First-principles data

Calculations on 1T-niobium(IV) selenide with r2SCAN+rVV10 yield a formation energy of -0.96 eV/atom. With DFT (r2SCAN), we obtain for the (110) surface of PdPt6Cu (space group Fm-3m) a work function of 5.21 eV. With hybrid DFT (HSE06), we obtain for FeAlTeO6 (space group P-31c) a formation energy of -1.75 eV/atom. With the study of adsorption in HSE06+D4 (starting from r2SCAN+rVV10's structures), we obtain for the (110) surface of UCl4F (space group I4/m) an adsorption energy of CO by HSE06+D4 of -0.13 eV.